[DFT (r2SCAN)] Sr2Cu6As3 [P-62m]: spectral position of the reflectivity minimum = 520 nm, dip reflectance = 36 %